Simulation summary

Calculations on MoP2 (molybdenum diphosphide) (C2/m) (+3% (001) biaxial strain, out-of-plane dimension fixed) with PET-OMat-S (machine-learned potential) yield a strain energy of 27.17 meV atom⁻¹ and an average in-plane stress (tensile positive) of 9.133 GPa. Calculations on RbBrF2 (P63/mmc) (-2% biaxial strain in the (0001) plane) with PBEsol yield a strain energy of 1.401 meV atom⁻¹ and an average in-plane stress (tensile positive) of -0.372 GPa. With BEEF-vdW, we obtain for In2Al4P3Sb3 (P3m1) (-2% biaxial strain parallel to (11-20)) a strain energy of 7.733 meV atom⁻¹ and an average in-plane stress (tensile positive) of -2.300 GPa. With PBEsol, we obtain for BaSiF6 (barium hexafluorosilicate) (R-3m) (+3% axial strain in the [0001] direction) a strain energy of 3.650 meV atom⁻¹ and a tension-positive uniaxial stress of 2.813 GPa. Calculations on LaPtSbO6 (P312) (+0.8% biaxial strain in the (0001) plane) with PBEsol yield a strain energy of 1.336 meV atom⁻¹ and an average in-plane stress (tensile positive) of 1.933 GPa. Calculations on TlSiS3 (P-31m) (+1.5% biaxial strain parallel to (0001)) with rVV10 yield a strain energy of 3.309 meV atom⁻¹ and an average in-plane stress (tensile positive) of 1.485 GPa. Calculations on kesterite-type CZTSe (-2% biaxial strain parallel to (001)) with PBEsol yield a strain energy of 4.229 meV atom⁻¹ and an average in-plane stress (tensile positive) of -1.525 GPa. With r2SCAN, we obtain for CsKRb2Mg4P4 (I4mm) (-1% biaxial strain parallel to (100)) a strain energy of 1.111 meV atom⁻¹ and an average in-plane stress (tensile positive) of -0.683 GPa. With LDA, we obtain for Li2PbGeS4 (I-42m) (+2.4% axial strain in the [001] direction) a strain energy of 1.515 meV atom⁻¹ and a tension-positive uniaxial stress of 0.984 GPa. Calculations on RbMgH2F (P4/mmm) (+1.5% axial strain in the [110] direction) with SOGGA11 yield a strain energy of 0.322 meV atom⁻¹ and a tension-positive uniaxial stress of 0.791 GPa. Calculations on tungstenite (tungsten disulfide) (P63/mmc) (+1.5% axial strain in the [11-20] direction) with r2SCAN+rVV10 yield a strain energy of 2.909 meV atom⁻¹ and a tension-positive uniaxial stress of 3.430 GPa. With PBEsol, we obtain for InAl3PAs3 (Pmm2) (-3% uniaxial strain along [010], other dimensions held) a strain energy of 8.857 meV atom⁻¹ and a tension-positive uniaxial stress of -4.128 GPa. With GFN1-xTB (tight binding), we obtain for In7N2P4As (R3m) (-2.25% [11-20] uniaxial strain, lateral dimensions fixed) a strain energy of 3.661 meV atom⁻¹ and a tension-positive uniaxial stress of -2.151 GPa. Calculations on MnAl (manganese aluminum) (Pm-3m) (+1.6% biaxial strain parallel to (110)) with MACE-MPA-0 (machine-learned potential) yield a strain energy of 4.698 meV atom⁻¹ and an average in-plane stress (tensile positive) of 3.456 GPa. Calculations on gamma-triphosphorus pentanitride (Imm2) (-3% [100] uniaxial strain, lateral dimensions fixed) with r2SCAN yield a strain energy of 25.52 meV atom⁻¹ and a tension-positive uniaxial stress of -29.62 GPa. With mBEEF, we obtain for In2Al2P3As (P-4m2) (-1.5% axial strain in the [110] direction) a strain energy of 1.298 meV atom⁻¹ and a tension-positive uniaxial stress of -1.116 GPa. With r2SCAN, we obtain for KTaO3 (Pm-3m) (+1% uniaxial strain along [111]) a strain energy of 1.084 meV atom⁻¹ and a tension-positive uniaxial stress of 2.735 GPa. With r2SCAN, we obtain for Mg5ZnO6 (magnesium zinc oxide) (R32) (+0.5% biaxial strain parallel to (0001)) a strain energy of 0.391 meV atom⁻¹ and an average in-plane stress (tensile positive) of 1.304 GPa. Calculations on GaAlN2 (P-4m2) (+1.6% biaxial strain in the (001) plane) with PBEsol yield a strain energy of 4.297 meV atom⁻¹ and an average in-plane stress (tensile positive) of 3.913 GPa. With PBEsol, we obtain for NaCl-type gallium telluride (applied [001]–[110] shear of +6.75%) (remark: doubtful) a strain energy of 6.971 meV atom⁻¹. Calculations on c-Zr3N4 (I-43d) (+2% biaxial strain in the (001) plane) with Hartree-Fock yield a strain energy of 2.449 meV atom⁻¹ and an average in-plane stress (tensile positive) of 0.994 GPa. Calculations on Ga4C3 (gallium carbide) (R-3m) (+0.8% biaxial strain parallel to (0001)) with PET-OMat-S (machine-learned potential) yield a strain energy of 1.747 meV atom⁻¹ and an average in-plane stress (tensile positive) of 2.695 GPa. With PBEsol, we obtain for TiSiC2 (P-4m2) (-2% axial strain in the [001] direction) a strain energy of 3.000 meV atom⁻¹ and a tension-positive uniaxial stress of -3.945 GPa. Calculations on InBiTa2O8 (indium bismuth tantalum oxide) (P-1) (-1.6% biaxial strain parallel to (001)) with PBEsol yield a strain energy of 5.000 meV atom⁻¹ and an average in-plane stress (tensile positive) of -3.985 GPa.